HSE06 on r²SCAN geometries predicts that substitutional Cr on the Si site at the C core of the basal 90° Shockley partial dislocation in hexagonal SiC in No. 186 (4H polytype, Burgers vector 1/3⟨1-100⟩, line along ⟨11-20⟩, glide plane (0001), core structure: glide set, with the single-period reconstruction, one defect per 12.3 Å of line) (remark: not checked against measurements) has a stable q (core site, E$_{F}$ − E$_{V}$ = E$_{g}$/2) of 0.00 e, an equilibrium charge state q in the bulk for E$_{F}$ = E$_{VBM}$ + E$_{g}$/2 of 0.00 e, a charge transition level ε(0/-1) at the dislocation core, relative to the bulk VBM of 2.27 eV, a (+1/0) transition level above the bulk valence band maximum for the defect in bulk material of 0.01 eV, a (0/-1) transition level above the bulk valence band maximum for the defect in bulk material of 2.36 eV and a (-1/-2) transition level above the bulk valence band maximum for the defect in bulk material of 3.04 eV.